Simulation summary

Within HSE06, F substituting for O in Ca3ZnO (R-3m) (1 in 7) is found to have a substitution energy of 0.30 eV.
Neutral Vac(Mo) (site 2 of 3) in V3Mo5N8 (P-3m1) (32-atom supercell) was studied in HSE06, where its density of states within about 0.4 eV of the Fermi level equals 0.364 states/eV per atom.
Within LAK, neutral P(In) (next to 2 N) in In4NPAs2 (Pmm2) (supercell size: 32 atoms, reference: pure elements) (remark: doubtful: it includes the strain energy of another functional's geometry) is found to have a defect formation energy of 1.34 eV.
Within r2SCAN+D3(BJ), In(Ge) in Ba2GeP2 (P2_1/c) (substitution level 1/8) (remark: doubtful: it includes the strain energy of another functional's geometry) is found to have a substitution energy of 0.57 eV.
Within HSE06, Pd substituting for Al (next to 9 Al and 3 Mn) in gamma2-Mn5Al8 (R3m) (1 in 16) is found to have a density of states within about 0.4 eV of the Fermi level of 0.373 states/eV per atom, a spin polarisation near the Fermi level of -21.67 %, a net spin moment of the cell of 35.62 μB and a largest spin moment on one atom of 4.053 μB.
Within OFR2, AgAl3 (Pmmn) is found to have a density of states within about 0.2 eV of the Fermi level of 0.295 states/eV per atom.
Within r2SCAN, Sn substituting for P in rock-salt InP (Fm-3m) (1 in 27) (remark: doubtful) is found to have a density of states within about 0.4 eV of the Fermi level of 0.372 states/eV per atom.
Within LDA, the (010) face of In5NP3As (Cm) (6.1 Å thin film) is found to have an ionization potential of 5.25 eV.
NaInSi2O6 (C2/c) was studied in HSE06, where its lattice constant a equals 9.958 Å, its lattice constant b equals 9.166 Å and its lattice constant c equals 5.393 Å.
Within r2SCAN+D3(BJ), a sheet of VSnSe4 (C2/m) (1 layer) is found to have a net moment of 0.19 μB per atom.
Within HISS, the (110) face of Sr2PdAg (Fm-3m) (13.2 Å thin film) is found to have a work function of 2.56 eV.
The (100) surface of Li3BrI2 (Imm2) (10.9 Å film) was studied in HSE12s, where its electron affinity equals 1.83 eV.
Within LDA, the (10-10) face of MgCd2Se3 (P-3m1) (10.3 Å thin film) is found to have an ionization potential of 5.17 eV.
Ag(Ir) in TaIrSi (Pnma) (25% Ag doping) was studied in PBEsol, where its density of states within about 0.4 eV of the Fermi level equals 0.452 states/eV per atom.
A (111) film of TaRh3 (about 11 Å thick) was studied in PBEsol, where its density of states within about 0.2 eV of the Fermi level equals 0.824 states/eV per atom.
Within r2SCAN, a neutral Sr vacancy in Sr2SnO4 (Pbam) (28-atom cell) is found to have a mean outward shift of the defect site's first shell of neighbours of 0.186 Å and a largest shift of a host atom of 0.433 Å.
Within r2SCAN+SOC, Rb(Ba) (12-fold site) in Ba4As (R-3m) (substitution level 1/28) (remark: doubtful: it includes the strain energy of another functional's geometry) is found to have a substitution energy of 0.02 eV.
Within MACE-MPA-0 (machine-learned potential), Mn(Ti) in TiRh3 (Pm-3m) (substitution level 1/8) is found to have a substitution energy of 2.09 eV.
Hf4Ru5Sn (P4/mmm) was studied in HSE06, where its density of states within about 0.2 eV of the Fermi level equals 0.120 states/eV per atom.
Within mBEEF, Mn(Ti) in 1T-TiSe2 (P-3m1) (substitution level 1/9) is found to have a density of states within about 0.4 eV of the Fermi level of 0.283 states/eV per atom, a spin polarisation near the Fermi level of 14.74 %, a net spin moment of the cell of 3.065 μB and a largest spin moment on one atom of 3.337 μB.
Within BEEF-vdW, the (100) face of InBi3Te4 (I4/mmm) (16.0 Å thin film) (remark: doubtful: it includes the strain energy of another functional's geometry) is found to have a surface energy of 0.25 J/m².
Mn substituting for Mo in WMoSi2 (P4mm) (1 in 8) was studied in r2SCAN, where its density of states within about 0.4 eV of the Fermi level equals 0.331 states/eV per atom.
Within TASK, ZrNb2Al (P4/mmm) is found to have a density of states within about 0.4 eV of the Fermi level of 0.839 states/eV per atom.
Zr2N2Te (P-3m1) was studied in LDA, where its density of states within about 0.4 eV of the Fermi level equals 0.134 states/eV per atom.
Neutral Y(Sn) in YPd5Sn (P4/mmm) (28-atom supercell) was studied in r2SCAN, where its mean outward shift of the defect site's first shell of neighbours equals 0.071 Å and its largest shift of a host atom equals 0.075 Å.
Within r2SCAN+rVV10, the (101) face of MnRu5Ga4 (P4/mmm) (11.7 Å thin film) (remark: doubtful) is found to have a computed band gap of 0.00 eV.
Within r2SCAN, neutral Ga(i) in Ca2ZnGa3Al4 (P-4m2) (30-atom supercell) is found to have a largest shift of a host atom of 2.259 Å.
Within r2SCAN+D3(BJ)-ATM, neutral V(Ti) (6-fold site) in Ba2Ti5O9 (P4/mmm) (supercell size: 32 atoms, reference: pure elements) is found to have a defect formation energy of 8.12 eV.
Pb(Sb) in PdSbF6 (Fm-3m) (substitution level 1/4) was studied in r2SCAN, where its lattice constant a equals 8.520 Å, its mean distance from the doped site to its 6 nearest neighbours equals 2.340 Å and its change in volume per atom equals 2.788 %.
Within r2SCAN+rVV10, the (11-20) face of RaCoO6At (P312) (10.4 Å thin film) is found to have an ionization potential of 5.61 eV.
Within r2SCAN, neutral V(La) in CaLaRh2 (P4/mmm) (32-atom supercell) is found to have a density of states within about 0.4 eV of the Fermi level of 0.494 states/eV per atom.
The (010) surface of Ba2Pt2In (C2/c) (6.2 Å film) was studied in r2SCAN, where its work function equals 2.43 eV.